Simulation summary

[HSE06 on r2SCAN geometries] amorphous InGaZnO4 of low density (5.24 g/cm³), In atom (bonded to 5 O; 2.66 Å from the defect) at interstitial H (charge +1; as a hydroxyl; nearest metals Zn at 2.4 Å, In at 2.5 Å, In at 2.7 Å, In at 2.7 Å and Zn at 3.6 Å) (remark: such values missed their lab check, which had only other elements; a learned potential made the glass): quadrupole coupling C_Q of ¹¹⁵In = -150 MHz